crystal  symmetry  case  method  remark  result  measured
CoTe  P4/nmm  substitutional chlorine on the tellurium site, 1 out of 16  HSE06  doubtful: it includes the strain energy of another functional's geometry  substitution energy 0.39 eV  -
6H-SZn  P63mc  substitutional scandium on the zinc site (site 2 of 3), 1 out of 18  r2SCAN  doubtful: the moment doesn't fit the electron count, so bands are partly filled on this k-mesh  computed width of the largest electronic gap close to EF 2.742 eV; computed energy separation between the highest filled and lowest empty states 0.000 eV  undoped SZn (6H, P63mc): band gap = 3.84 eV
Ca3RhSr  P-1  (001) surface plane, 7.0 Å thick film  r2SCAN  -  nearest-neighbor distance averaged over all atoms 2.711 angstrom; slab thickness d between the centres of the outermost atoms 6.719 angstrom; minimum atomic pair distance r_min 2.620 angstrom  -
AgNO3  P21212  substitutional cadmium on the silver site, 1 out of 8  r2SCAN+SOC  -  substitution energy -0.19 eV  -
O2PbPd  Imma  neutral lead-on-palladium antisite, 32-atom supercell, referenced to the pure elements  HSE06  doubtful: it includes the strain energy of another functional's geometry  defect formation energy 0.75 eV  -
MgY3Rh8  Cm  neutral Rh vacancy (site 1 of 4), 36-atom cell  N12  -  mean density of states in a window of roughly ±0.4 eV centred on EF 0.817 states/eV per atom  -
AuCsSe2Te  C2/c  (001) surface plane, 3.6 Å thick film  HSE06  -  computed energy band gap 2.66 eV  -
Sr5O4  I4/m  Ba substituting for Sr (5-fold site), 1 in 20  r2SCAN  -  substitution energy 0.54 eV  -
NbSSeSnTe2  Pm  -  PBEsol+DMFT  -  largest persistent d-electron local moment in the paramagnet 0.161 Bohr magnetons; highest instantaneous on-site magnetic moment of the d electrons 1.729 Bohr magnetons; quasiparticle mass enhancement factor m*/mb 1.086  -
PdZn5  P-62m  (10-10) surface, 8.2 Å film  r2SCAN  -  nearest-neighbor distance averaged over all atoms 2.588 angstrom; slab thickness d between the centres of the outermost atoms 6.578 angstrom; minimum atomic pair distance r_min 2.559 angstrom  -
BeCN2  I-42d  -  HSE06  -  computed energy band gap 5.89 eV  -
Cd7S6Se  R3m  substitutional arsenic on the sulfur site (site 2 of 6), 1 out of 18  HSE06  doubtful: it includes the strain energy of another functional's geometry  substitution energy 2.69 eV  -